r2SCAN meta-GGA predicts that Ga3 Y1 (space group Pm$\bar{3}$m) has a density of 6.472 g/cm³, a ⟨d$_{NN}$⟩ of 3.001 Å, a cell length a of 4.245 Å and an average Ga-site bond length (12 nearest neighbors) of 3.001 Å.

GGA-PBEsol gives Al6 As1 P5 (space group P$\bar{4}$m2) (-1.6% uniaxial strain along [001]) a strain energy per atom of 1.326 meV per atom and a uniaxial stress (tension positive) of -1.226 GPa.

SevenNet-l3i5 (machine-learned potential) gives Ni1 Pt2 Sc1 (space group P4/mmm) a cell volume per atom of 15 Å^3/atom.

r2SCAN meta-GGA gives Ag5Pt (space group Cmmm) (on the lattice of Rh5Pt) a ⟨d$_{NN}$⟩ of 2.702 Å and an average Ag-site bond length (12 nearest neighbors) of 2.703 Å.

PBE0 gives Al1 As1 H1 Na1 (space group P6$_3$mc) (at 9 GPa) a calculated bandgap of 3.3 eV.

r2SCAN meta-GGA predicts that Ga2 In1 Sb3 (space group Imm2) has a calculated bandgap of 0.2 eV.

SOGGA11 predicts that C2 Mg1 Mn1 O6 (space group R$\bar{3}$) (-1.5% biaxial strain in the (10-10) plane) has a calculated bandgap of 2.5 eV.

HSE06 hybrid DFT gives Ti4P5 (space group I4/m) a calculated bandgap of 0.0 eV.